Computed values

| compound | symmetry | system | functional | remark | result |
|---|---|---|---|---|---|
| In4SnTe5 | I4/mmm | (001) surface, 15.5 Å thick | r2SCAN | - | mean distance to the nearest neighbour 3.092 Å; distance between the film's outermost nuclei 12.99 Å; shortest distance between two atoms 3.020 Å |
| σ-nickel pyrophosphate | - | point defect V(P)⁰, cell size N_atoms = 44 | BEEF-vdW | not the ground state | net spin moment of the cell 15 μB; largest spin moment on one atom 1.650 μB |
| ordered Ga0.6Al0.4P0.8Sb0.2 | Imm2 | (010) surface, 7.9 Å thick | sX-LDA | - | calculated band gap 0.87 eV |
| TaAs | P63/mmc | (10-10) surface, 14.4 Å film | HSE06 | - | work function 4.44 eV |
| Y2NiF8 | C2/m | (110) surface, 11.0 Å film | r²SCAN+rVV10 | - | electron affinity 2.16 eV |
| Co5Ta4 | - | slab cut parallel to the (100) plane, roughly 12 Å in thickness, a {110} face of the cubic parent, outermost cobalt substituted with rhodium | HSE06 | - | work function 4.23 eV |
| Mg2NiO6Pd | R3 | - | PBEsol | - | bulk modulus 173 GPa |
| B4DyW | Pbam | (010) surface, 11.6 Å thick | PBEsol | - | density of states within about 0.2 eV of the Fermi level 1.137 states/eV per atom; spin polarisation near the Fermi level -70.53 %; largest spin moment on one atom 4.798 μB |
| Cu2GaY2 | Cmmm | (110) surface, 3.9 Å thick | r2SCAN | - | work function 3.02 eV |
| zinc silicate (Zn2SiO4) | I-42m | (100) surface, 11.8 Å thick | MACE-MPA-0 (machine-learned potential) | - | surface energy 0.80 J/m2 |
| ordered In0.25Ga0.25Al0.5N | P-42c | point defect P(N), 1 out of 16 | HSE06 | - | calculated widest gap near the Fermi level 1.954 eV; calculated gap between filled and empty levels 1.954 eV |
| AgAsGeO5 | C2/c | point defect V(Ge)⁰, cell size N_atoms = 32 | LDA | - | net spin moment of the cell 0.000 μB; largest spin moment on one atom 0.000 μB |
| Ag2Ca3Mg | P4/mmm | point defect V(Ca)⁰ (8-fold site), cell size N_atoms = 24 | vdW-DF2 | - | density of states within about 0.4 eV of the Fermi level 0.747 states/eV per atom |
| GeO8S2 | C2/m | point defect N(O) (site 2 of 3), 1 out of 24 | r²SCAN+D3(BJ) | - | lattice constant a 9.344 Å; lattice constant b 6.717 Å; lattice constant c 4.457 Å; mean distance from the doped site to its nearest neighbour 1.518 Å; change in volume per atom 0.551 % |
| Bi2O10Se3 | C2/c | point defect Sb(Se) (3-fold site), 1 out of 6 | r2SCAN | - | net spin moment of the cell 1 μB; largest spin moment on one atom 0.154 μB |
| Mo8Nb2W | C2/m | (110) surface, 9.3 Å thick | HSE06 | - | work function 3.63 eV |